Calculated properties

polar orthorhombic Hf$_{0.5}$Zr$_{0.5}$O$_{2}$ whose cation sites are 6.25% La and 6.25% Gd, with 3.12% of the O sites vacant to compensate, stress-free, one quasi-random Hf14Zr14La2Gd2O62 cell, single domain, axis 1 the long one and 3 along the polarization as counted from fluorite / r2SCAN+rVV10 (remark: not checked against measurements) / elastic constant C11: 326 GPa / elastic constant C22: 362 GPa / elastic constant C33: 365 GPa / elastic constant C23: 132 GPa / elastic constant C13: 118 GPa / elastic constant C12: 140 GPa
w-ZnS:Cd with Cd at 16.7% of cation sites, stress-free, one quasi-random Zn40Cd8S48 cell, single domain / r²SCAN (remark: not checked against measurements) / elastic constant C11: 117 GPa / elastic constant C12: 57 GPa / elastic constant C13: 45 GPa / elastic constant C33: 138 GPa / elastic constant C44: 26 GPa
polar orthorhombic (Pca21) Hf0.5Zr0.5O2 with Ga on 3.12% of the cation sites and F on 1.56% of the anion sites, stress-free, one quasi-random Zr16Hf15GaO63F cell, single domain, axis 1 the long one and 3 along the polarization as counted from fluorite / LDA (remark: not checked against measurements) / elastic constant C11: 396 GPa / elastic constant C22: 397 GPa / elastic constant C33: 388 GPa / elastic constant C23: 135 GPa / elastic constant C13: 125 GPa / elastic constant C12: 158 GPa
Sr-Ge co-doped wurtzite AlN with 25% Sr and 25% Ge on the cation sites, stress-free, one quasi-random Al24Sr12Ge12N48 cell, single domain / r²SCAN (remark: not checked against measurements) / elastic constant C11: 231 GPa / elastic constant C12: 111 GPa / elastic constant C13: 85 GPa / elastic constant C33: 247 GPa / elastic constant C44: 70 GPa
polar orthorhombic (Pca21) ZrO2 with Sr on 3.12% of the cation sites, compensating vacancies on 1.56% of the O sites and uncompensated vacancies on 1.56% of the O sites, stress-free, one quasi-random Zr31SrO62 cell, single domain, axis 1 the long one and 3 along the polarization as counted from fluorite / r²SCAN (remark: not checked against measurements) / elastic constant C11: 335 GPa / elastic constant C22: 356 GPa / elastic constant C33: 355 GPa / elastic constant C23: 118 GPa / elastic constant C13: 103 GPa / elastic constant C12: 130 GPa
polar o-Hf$_{0.25}$Zr$_{0.75}$O$_{2}$ with 3.12% of the cations replaced by Ba and 1.56% of the O sites left vacant as compensation, stress-free, one quasi-random Zr24Hf7BaO63 cell, single domain, axis 1 the long one and 3 along the polarization as counted from fluorite / HSE (remark: not checked against measurements) / elastic constant C11: 335 GPa / elastic constant C22: 370 GPa / elastic constant C33: 374 GPa / elastic constant C23: 120 GPa / elastic constant C13: 95 GPa / elastic constant C12: 124 GPa
polar orthorhombic (Pca21) Hf0.5Zr0.5O2 with Al on 3.12% of the cation sites and P on 3.12% of the cation sites, stress-free, one quasi-random Hf15Zr15AlPO64 cell, single domain, axis 1 the long one and 3 along the polarization as counted from fluorite / HSE (remark: not checked against measurements) / elastic constant C11: 274 GPa / elastic constant C22: 368 GPa / elastic constant C33: 379 GPa / elastic constant C23: 120 GPa / elastic constant C13: 79 GPa / elastic constant C12: 101 GPa